Computed values

Calculations on titanium at the vanadium position (Ti_V) in hexagonal VS in P-6m2 (1 in 18) with r2SCAN yield a density of electronic states g(E) within roughly 0.4 eV on either side of the Fermi level of 0.697 states/eV per atom. Calculations on CsLiFeS2 in Cmme with LDA yield a max. atomic spin moment ms of 3.233 μB. With rVV10, we obtain for neutral oxygen at an interstitial site (Oᵢ) in trigonal RhAg₂Br₆ in P-31m (27-atom cell) a density of electronic states g(E) within roughly 0.4 eV on either side of the Fermi level of 0.727 states/eV per atom. With HSE06, we obtain for the monoclinic Al₃YO₆(100) surface in C2/c (9.6 Å film) an average nearest-neighbor distance ⟨dNN⟩ of 1.775 Å, a film thickness (nucleus to nucleus) of 8.542 Å and a shortest nearest-neighbor distance of 1.654 Å. With HSE06, we obtain for a neutral Al interstitial in Sc12TiAl3 in P4/mmm (32-atom cell) a density of electronic states g(E) within roughly 0.4 eV on either side of the Fermi level of 0.891 states/eV per atom. Calculations on tetragonal Ag₂Mg₆Ba in P4/mmm with LDA (remark: doubtful: it includes the strain energy of another functional's geometry) yield a formation enthalpy of -0.11 eV/atom. Calculations on orthorhombic RuIr₃ in Fmmm with r2SCAN yield a V/N of 14.1 Å3/atom. Calculations on monoclinic Nb₄Se₃S₃ in Pm with r2SCAN yield a θD^el of 337.9 K. With PBEsol+SOC, we obtain for neutral titanium on the magnesium site (Ti_Mg) in tetragonal TiAg₂MgSe₄ in I-4 (32-atom cell) a total magnetic moment per cell of 1.961 μB, a max. atomic spin moment ms of 1.080 μB and a maximum absolute m_orb over all atomic sites of 0.050 μB. Calculations on triclinic Ga₁₁Al₂Ag₁₃O₂₆ in P-1 (close pair) with PBEsol yield a pair interaction energy E_int (negative values indicate attraction) of -0.015 eV. With HSE06, we obtain for a neutral native ruthenium interstitial (Ruᵢ) in tetragonal Ru₃Ta₂La in P4/mmm (24-atom cell, from the pure elements) (remark: doubtful: it includes the strain energy of another functional's geometry) a formation enthalpy of 3.79 eV. With BLYP, we obtain for Ta substituting for Ti in Co2TiO4 in Imma (1 in 4) (remark: not the ground state) a total magnetic moment per cell of 23 μB and a max. atomic spin moment ms of 2.494 μB.